Computed values

Calculations on CsBiFe2O5 [P2/c] with r²SCAN+U yield an enthalpy of formation of -1.64 eV per atom.

With r2SCAN, we obtain for ScAl3O6 [P2] an enthalpy of formation of -3.37 eV per atom.

With r2SCAN, we obtain for LiBa2InS4 [C2] an enthalpy of formation of -1.69 eV per atom.

Calculations on LiBeAlF6 [P1] with r2SCAN yield an enthalpy of formation of -3.51 eV per atom.

Calculations on NaNi2Te3 [R-3m] with r2SCAN yield an enthalpy of formation of -0.35 eV per atom.

Calculations on kesterite Cu2ZnGeTe4 with HSEsol yield an enthalpy of formation of -0.28 eV per atom.

With r²SCAN+rVV10, we obtain for PdSi2O6 [C2/m] an enthalpy of formation of -2.12 eV per atom.

Calculations on Ta3Mn3BeSi2 [P-62m] with r2SCAN yield an enthalpy of formation of -0.44 eV per atom.